Computed values

When Ta substituting for Si at the coincidence interface of Si-terminated CoSi2(111) with Ta-terminated WC-type TaN(0001) (solute coverage 1 atom per 0.86 nm², 7:12 coincidence cell, 10.9° rotation, TaN strained -2.2% and -2.2%) is calculated with DFT-r2SCAN (remark: not checked against measurements; an idealized interface, with no sites tried inside the TaN; the conductor would break within itself first), the free-surface segregation energy from a substitutional site in bulk CoSi2 (negative if bound) (solute on the CoSi2 fracture surface) is -0.38 eV.